Computed values

* ZrSnS3Se (C2/m), Sb substituting for Sn (next to 4 S and 2 Se), 1 in 4: HSE06 hybrid DFT (remark: doubtful: it includes the strain energy of another functional's geometry) substitution energy 0.65 eV
* In3Al4P6As (#8), Pb(Al) (site 3 of 4), 1 of 12 replaced: r2SCAN meta-GGA substitution energy 2.32 eV
* Rh5InAl4 (P4/mmm), Zn substituting for Al (site 1 of 2), 1 in 16: PET-OMat-S (machine-learned potential) substitution energy 1.07 eV
* Sr5Pb3F (Fmmm), P substituting for F, 1 in 4: vdW-DF3-opt1 (remark: doubtful: it includes the strain energy of another functional's geometry) substitution energy 5.23 eV
* tetragonal strontium molybdate(VI), K(Sr), 1 of 8 replaced: HSE06 hybrid DFT (remark: doubtful: it includes the strain energy of another functional's geometry) substitution energy 6.41 eV
* SnPt3Se8 (#12), Sb(Pt) (site 1 of 2), 1 of 6 replaced: r²SCAN+D3(BJ) substitution energy 1.04 eV
* KCu2NbSe4 (#6), Sb(Se) (next to 1 Cu and 1 Nb), 1 of 16 replaced: r²SCAN+D3(BJ) substitution energy 2.45 eV
* SrIn5 (#216), Ag(In) (6-fold site), 1 of 20 replaced: MACE-MPA-0 (machine-learned potential) substitution energy 0.04 eV
* Ba2Sc2O5 (#55), S(O) (site 2 of 3), 1 of 20 replaced: MACE-MPA-0 (machine-learned potential) substitution energy 3.23 eV
* PbSnS2 (#2), Au(Sn), 1 of 8 replaced: r2SCAN meta-GGA (remark: doubtful: the cells may differ in a second way, such as a distortion that only some of them made, so their differences needn't come from the stated change) substitution energy 0.62 eV
* β′-molybdic oxide, Hf(Mo) (site 2 of 2), 1 of 8 replaced: r2SCAN meta-GGA (remark: doubtful) substitution energy -0.37 eV
* Zr2BiAs (#194), Sb(Bi), 1 of 8 replaced: optB88-vdW (remark: doubtful: it includes the strain energy of another functional's geometry) substitution energy -0.59 eV
* Zr2FePd9 (P4/mmm), V substituting for Zr, 1 in 4: GGA-PBEsol substitution energy 2.49 eV
* 2H-niobium disulphide, Ge(Nb), 1 of 8 replaced: PET-MAD-S 1.6 (machine-learned potential) (remark: doubtful: it includes the strain energy of another functional's geometry) substitution energy 4.25 eV
* Au2CuSn (#160), Pt(Au) (10-fold site), 1 of 16 replaced: HSE06 hybrid DFT substitution energy -0.68 eV
* In3P2Sb (#4), Ge(Sb), 1 of 4 replaced: vdW-DF2 (remark: doubtful: it includes the strain energy of another functional's geometry) substitution energy 0.51 eV